Calculations on a Zr atom (in C9H17N2Zr; bonded to 2 N and 5 C, and to 2 O of the surface) of the adsorbed product of the step O-H* + ZrCp(NMe2)3 → O-Zr(C5H5)(NMe2)2* + HNMe2 on OH-terminated m-HfO2(-111) (terminal OH: 2.3 nm⁻², bridging OH: 2.3 nm⁻²) (coverage = 0.76/nm2) with r2SCAN ΔSCF on r2SCAN+rVV10 geometries (remark: its lab check passed, but had no case like this; its calibration, in a metal, may not carry over; the product may have lower forms; less sure for a transition metal in a compound) yield a core-level Zr 3d5/2 binding energy (from the vacuum level of the adsorbate-free surface, calibrated to one measured line) of 186.10 eV.
With PBEsol ΔSCF on r2SCAN+rVV10 geometries, we obtain for a Zr atom (bonded to 4 N, and to 2 O of the surface) of intact adsorbed Zr(NEtMe)4 on clean m-ZrO2(-111) (coverage = 0.75/nm2) (remark: its lab check passed, but had no case like this; its calibration, in a metal, may not carry over; less sure for a transition metal in a compound) a core-level Zr 3d5/2 binding energy (from the vacuum level of the adsorbate-free surface, calibrated to one measured line) of 185.37 eV.